Simulation summary

r2SCAN+rVV10 predicts that Ba2MgSb2 in Ibam has a V_zz(Ba) of -3.45 ×10²¹ V/m², a quadrupole asymmetry parameter for barium of 0.27, an absolute value of eQV_zz/h at the barium nucleus of 19.7 MHz, a highest zero-field quadrupole resonance frequency of the Ba nuclei of 9.96 MHz, a V_zz(Mg) of 0.138 ×10²¹ V/m² and a quadrupole asymmetry parameter for magnesium of 0.87.
DFT-r2SCAN predicts that Ce2SbO2 in I4/mmm has a free-carrier plasma frequency of 2.52 eV, a root mean square (RMS) electron velocity on the Fermi surface of 1.89 ×10⁵ m/s, an interconnect figure of merit ρλ of 25.6 ×10⁻¹⁶ Ω m², an ω_p,min of 0.89 eV, a ħω_p (max) of 3.02 eV and a figure of merit ρλ along the optimal transport axis of 19.9 ×10⁻¹⁶ Ω m².
DFT-r2SCAN gives Tm2Os3Ga10 in P4/mbm a V/N of 16.4 Å³/atom.
r2SCAN+rVV10 predicts that (H3O)2UF6 in C2/m has an on-site magnetic moment m_U of 1.65 μ_B.
DFT-r2SCAN gives MnFe6Ga in P-6m2 a mean Mn Bader volume of 11.6 Å³, a mean Fe Bader volume of 12.0 Å³ and a mean Ga Bader volume of 13.3 Å³.
DFT-r2SCAN predicts that CaAlB14 in Imma has a real part ε_1 of the complex permittivity for 633 nm light of 5.9 and an imaginary permittivity ε″ at 633 nm of 2.3.
DFT-r2SCAN predicts that PdAu2Sn6 in C2/m has a real part ε_1 of the complex permittivity for 633 nm light of -8.8 and an imaginary permittivity ε″ at 633 nm of 31.
DFT-r2SCAN gives Mn2Pd5Sb in Pbam a density of states at the Fermi level of 0.40 per eV per atom.